| crystal | space group | case | theory | remark | result |
|---|---|---|---|---|---|
| In3Ga4AsSb6 | P1 | neutral Ga-on-In antisite (site 3 of 3), 28-atom cell, from the pure elements | WC | doubtful: it includes the strain energy of another functional's geometry | E_form -0.17 eV |
| orthorhombic Ag3AsS4 | #31 | W_Ag center (site 2 of 2), substituted fraction x = 1/12 | r2SCAN meta-GGA | - | mean dopant–neighbour distance over the 4 closest atoms 2.207 Å; volume change per atom 3.362 % |
| Ge4C | R-3m | Sb substituting for Ge (site 3 of 4), 1 in 24 | HISS | - | electronic density of states near the Fermi level (within about 0.4 eV) 0.128 states/eV per atom |
| orthorhombic As4Ga5N | #44 | neutral Vac_Ga center (next to 1 N), 30-atom simulation cell, with respect to the elemental phases | r2SCAN+SOC | doubtful: it includes the strain energy of another functional's geometry | E_form 3.48 eV |
| magnesium zinc silicide (Mg2ZnSi) | - | thin film exposing the (010) face, roughly 8 angstroms thick, using the ordered phase's crystallographic axes | r2SCAN meta-GGA | - | electron work function 4.09 eV |
| tetragonal P2SbSr4 | #122 | - | HSE06 hybrid DFT | - | electronic density of states near the Fermi level (within about 0.4 eV) 0.658 states/eV per atom |
| monoclinic BiBrMnS2 | #12 | neutral Vac_Mn center (next to 4 Br and 2 S), 30-atom simulation cell, with respect to the elemental phases | revTPSS | not the ground state; doubtful: it includes the strain energy of another functional's geometry | E_form 1.69 eV |
| hexagonal intermetallic Pt3Ag | #187 | Au_Ag center, substituted fraction x = 1/9 | AM05 | doubtful: it includes the strain energy of another functional's geometry | substitution energy 0.06 eV |
| trigonal BiGeTe3 | #162 | - | r2SCAN+D3(BJ) | - | calculated energy gap 0.51 eV |
| cubic intermetallic HfMoCr4 | #216 | neutral Vac_Mo center, 24-atom simulation cell, with respect to the elemental phases | r2SCAN meta-GGA | - | E_form 4.44 eV |
| rhombohedral As6In7N | #160 | neutral Vac_In center (site 2 of 7), 42-atom simulation cell | DFT (PBEsol) | doubtful: the moment doesn't fit the electron count, so bands are partly filled on this k-mesh | total spin magnetic moment of the cell 1.654 μB; maximum site-projected spin moment 0.382 μB |
| monoclinic zirconium titanium selenide (ZrTiSe4) | #10 | - | r2SCAN+D3(BJ) | - | electronic density of states near the Fermi level (within about 0.4 eV) 0.186 states/eV per atom |
| tetragonal silver copper tin selenide (Ag2CuSnSe4) | #121 | - | DFT (PBEsol) | - | formation energy per atom -0.18 eV per atom |
| monoclinic copper telluride (Cu2Te) | #12 | - | r2SCAN+D3(BJ)+SOC | - | electronic density of states near the Fermi level (within about 0.4 eV) 0.224 states/eV per atom |
| cubic N2Si | #205 | Ru_Si center, 6.25% Ru doping | TASK | - | total spin magnetic moment of the cell 2.009 μB; maximum site-projected spin moment 1.489 μB |
| tetragonal potassium gold carbide (KAuC2) | #123 | Cd_Au center, substituted fraction x = 1/8 | DFT (PBEsol) | doubtful | substitution energy 1.29 eV |